DFT results

compound  case  theory  remark  ⁶⁷Zn C_Q [MHz]
a-InGaZnO4 (cooling rate 3 K/ps)  Zn atom (bonded to 4 O; 3.60 Å from the defect) at an O vacancy holding one H (charge -1; as H on metal; the missing O was bonded to 2 Ga and 1 Zn; nearest metals Ga at 1.6 Å, Zn at 1.7 Å, Ga at 2.1 Å, Ga at 3.1 Å and Zn at 3.5 Å)  LAK on r²SCAN geometries  such values missed their lab check; a learned potential made the glass; it may ionize in a larger cell; metals trap two of the electrons, and in HSE06 such forms are almost never as stable as charge +1  -18.9